formula & space group & system & functional & remark & result \\
\hline
WAlO4 & Cmmm & -4.5% uniaxial strain along [001] & r2SCAN+SOC & - & density of states within about 0.2 eV of the Fermi level 0.162 states/eV per atom \\
orthorhombic Ag$_{3}$VS$_{2}$Te$_{2}$ & Cmm2 & - & PBEsol & doubtful & mean electronic relative permittivity 8.262; mean lattice thermal conductivity at 300 K 2.155 W/(m K); mean lattice thermal conductivity at 300 K with a single isotope of each element 2.164 W/(m K); long-wavelength refractive index (mean over directions) 2.874 \\
tetragonal CaZn$_{4}$ & I4/mmm & - & PBEsol+D3 & - & volume 17 Å³/atom \\
monoclinic FeCr$_{2}$S$_{4}$ & C2/m & at 6 GPa & r2SCAN & - & lowest optical phonon at the zone centre (negative if imaginary) 141.7 cm⁻¹ \\